Simulation summary

the epsilon-NiIn (0001) surface (space group #191) was studied in the study of a molecule's splitting in DFT (r²SCAN, on a path from the gas that only a learned potential relaxed) (remark: on the Ni3In side of (0001)), where its barrier to splitting gaseous H2S in r2SCAN equals 0.00 eV.
the CoNi$_3$ (0001) surface (space group #194) was studied in the study of a molecule's splitting in DFT (r²SCAN, on a path from the gas that only a learned potential relaxed) (remark: on (0001)), where its barrier to splitting gaseous H2S in r2SCAN equals 0.00 eV.
The (10-10) surface of PtPb (space group P63/mmc) was studied in r2SCAN meta-GGA (remark: on (10−10), with the saddle 0.02 eV below the gas), where its barrier to splitting gaseous H2S in r2SCAN equals 0.00 eV.
Within r2SCAN meta-GGA, the (001) surface of Mg3Pd4P (space group P4/nmm) (remark: on (001), S next to Pd, H to P) is found to have a barrier to splitting gaseous H2S in r2SCAN of 0.53 eV, a barrier to splitting adsorbed H2S in r2SCAN of 0.65 eV and a transition-state energy for splitting H2S in r2SCAN of 0.53 eV.